crystal & case & method & remark & shortest hydrogen–ruthenium distance, from the molecule to the surface [angstrom] & maximum H–H bond elongation in the adsorbed molecule relative to the free molecule [%] & net Bader charge on the adsorbed molecule [e] \\
\hline
bare Ru(10-10) & H2 adsorbed, 0.92 nm² cell & r2SCAN+rVV10 & r2SCAN+rVV10's magnetism here may be an artefact; the adsorbed molecule has a nearly broken bond & 1.72 & 25 & -0.08 \\
amorphous HfO2 with 6.7 OH per nm², carrying the product of O-H* + Ru(EtCp)2 → O-Ru(EtCp)* + EtCpH & H2 adsorbed, 1.19 nm² cell & r2SCAN+rVV10 & one patch of a glass that a learned potential made; the adsorbed molecule has a nearly broken bond; the reference surface relaxed to a lower form & 1.70 & 20 & -0.07 \\